hydroxylated wz-ZnO(0001) (5.6 μ-OH nm⁻²), surface Zn atom (bonded to 3 O, and to O of the adsorbate; 1.3 Å below the adsorbate-free surface's top heavy atom) beside intact adsorbed CO, surface concentration Γ = 0.92 nm⁻²
functional: r2SCAN ΔSCF on r2SCAN+rVV10 geometries
remark: the slab has an unscreened polarization field; the slab's own field lowers the top's lines by roughly 0.2 eV against the substrate's; its calibration, in a metal, may not carry over; a bond of the surface opens
Zn 2p3/2 core-level binding energy (CLBE, from the surface's pre-adsorption vacuum level, aligned to one measured peak): 1024.47 eV